| Compound | Symmetry | Case | Method | Result | experiment |
|---|---|---|---|---|---|
| SrLaGaO4 | I4mm | ε_biax = -0.75% in the (110) plane | GGA-PBEsol | strain component in the direction normal to (110) 0.634 % | - |
| argutite (GeO2) | - | - | GW (G0W0@PBE) | calculated VBM–CBM gap 3.05 eV | optical gap = 5.35 eV (rutile, direct-allowed transition) |
| SnGeC14 | P-4m2 | +1% biaxial strain in the (001) plane | GGA-PBE | lowest optical phonon frequency at Γ (imaginary shown as negative) 219.0 1/cm; mean high-frequency relative permittivity 7.163 | - |
| rock-salt SrSe | Fm-3m | at 8 GPa | r²SCAN | calculated VBM–CBM gap 2.32 eV | SrSe (NaCl type, Fm-3m) at ambient pressure: optical gap = 3.73 eV (300 K, absorption edge) |